* the gas-phase dissociation NiCl(NH2)⁺ → Ni(NH2)⁺ + Cl: ωB97M-V//ωB97X-D3(BJ) (remark: not checked against measurements; a ground state's spin is unsure; spin-contaminated) energy change on dissociation at 0 K 2.28 eV
* dissociation of TiF⁻ into Ti⁻ and F in the gas phase: ωB97M-V//ωB97X-D3(BJ) (remark: not checked against measurements) energy change on dissociation at 0 K 6.65 eV
* unimolecular decomposition In(O)H⁻ → O⁻ + InH in vacuum: ωB97M-V//ωB97X-D3(BJ) (remark: not checked against measurements) energy change on dissociation at 0 K 2.72 eV
* gas-phase dissociation BH(OtBu)⁺ → BH + OtBu⁺ (rearranged): ωB97M-V//ωB97X-D3(BJ) (remark: not checked against measurements) energy change on dissociation at 0 K 5.28 eV
* gas-phase dissociation MnMe2⁻ → MnMe + CH3⁻: ωB97M-V//ωB97X-D3(BJ) (remark: not checked against measurements; a ground state's spin is unsure) energy change on dissociation at 0 K 3.39 eV
* the gas-phase dissociation BrF⁻ → Br⁻ + F: ωB97M-V//ωB97X-D3(BJ) (remark: not checked against measurements) energy change on dissociation at 0 K 1.60 eV
* loss of OH⁺ from gaseous AlCl2(OH)⁺ to leave neutral AlCl2: ωB97M-V//ωB97X-D3(BJ) (remark: not checked against measurements) energy change on dissociation at 0 K 7.23 eV
* gas-phase dissociation SnHMe2⁺ → SnHMe + CH3⁺: ωB97M-V//ωB97X-D3(BJ) (remark: not checked against measurements) energy change on dissociation at 0 K 4.80 eV
* gas-phase dissociation ZnEt(OSiH3)⁻ → ZnEt⁻ + SiH3O: ωB97M-V//ωB97X-D3(BJ) (remark: not checked against measurements) energy change on dissociation at 0 K 3.94 eV
* B(SH)$_{2}$⁻ + SH dissociation channel of gas-phase B(SH)$_{3}$⁻: ωB97M-V//ωB97X-D3(BJ) (remark: not checked against measurements; the ion is at best metastable) energy change on dissociation at 0 K 3.04 eV
* the gas-phase dissociation NH2OH⁻ (in loosely held pieces) → NH2 + OH⁻, parent molecule: hydroxylamine: ωB97M-V//ωB97X-D3(BJ) (remark: not checked against measurements; the ion is at best metastable) energy change on dissociation at 0 K 0.81 eV
* the gas-phase dissociation VO(NH2)2⁻ → V(NH2)2⁻ + O: ωB97M-V//ωB97X-D3(BJ) (remark: not checked against measurements; unsure, as CCSD(T) disagrees; a ground state's spin is unsure) energy change on dissociation at 0 K 7.08 eV
* the gas-phase dissociation ZnH(OH)⁻ → ZnH⁻ + OH: ωB97M-V//ωB97X-D3(BJ) (remark: not checked against measurements; the ion is at best metastable) energy change on dissociation at 0 K 3.32 eV
* gas-phase dissociation Zr(NH2)3(NMe2)⁺ → Zr(NH2)2(NMe2)⁺ + NH2: ωB97M-V//ωB97X-D3(BJ) (remark: not checked against measurements) energy change on dissociation at 0 K 2.66 eV
* MoClI⁻ + Cl dissociation channel of isolated MoCl$_{2}$I⁻: ωB97M-V//ωB97X-D3(BJ) (remark: not checked against measurements) energy change on dissociation at 0 K 3.98 eV
* PtBr + Br⁺ dissociation channel of isolated PtBr$_{2}$⁺: ωB97M-V//ωB97X-D3(BJ) (remark: not checked against measurements; a ground state's spin is unsure) energy change on dissociation at 0 K 4.36 eV
* the gas-phase dissociation NiPr⁺ (rearranged) → (CH3)2CN⁺ (rearranged) + H, parent molecule: isopropylnitrene: ωB97M-V//ωB97X-D3(BJ) (remark: not checked against measurements) energy change on dissociation at 0 K 0.97 eV
* gas-phase dissociation Ru(C2Me2)(CO)3⁺ → Ru(C2Me2)(CO)2⁺ (rearranged) + CO, C2Me2: 2-butyne: ωB97M-V//ωB97X-D3(BJ) (remark: not checked against measurements; far from the other functionals) energy change on dissociation at 0 K 1.31 eV
* the gas-phase dissociation IrH(PF3)3⁺ → IrH(PF3)2⁺ + PF3: ωB97M-V//ωB97X-D3(BJ) (remark: not checked against measurements) energy change on dissociation at 0 K 1.76 eV
* gas-phase dissociation SnMe3(OMe)⁻ → SnMe3 + OCH3⁻: ωB97M-V//ωB97X-D3(BJ) (remark: not checked against measurements; the ion is at best metastable) energy change on dissociation at 0 K 1.66 eV
* RuH$_{3}$⁻ + H dissociation channel of isolated RuH$_{4}$⁻: ωB97M-V//ωB97X-D3(BJ) (remark: not checked against measurements; a ground state's spin is unsure) energy change on dissociation at 0 K 2.69 eV
* the gas-phase dissociation GeCl3(NEt2)⁺ → GeCl2(NEt2)⁺ + Cl: ωB97M-V//ωB97X-D3(BJ) (remark: not checked against measurements; the ion is at best metastable) energy change on dissociation at 0 K 2.75 eV
* the gas-phase dissociation HfCl3(acac)⁻ → HfCl2(acac) + Cl⁻, acac: acetylacetonato: ωB97M-V//ωB97X-D3(BJ) (remark: not checked against measurements) energy change on dissociation at 0 K 2.49 eV
* gas-phase dissociation SiCl2(OMe2)⁻ (in loosely held pieces) → SiCl(OMe2)⁻ (as loosely held pieces) + Cl: ωB97M-V//ωB97X-D3(BJ) (remark: not checked against measurements) energy change on dissociation at 0 K 4.53 eV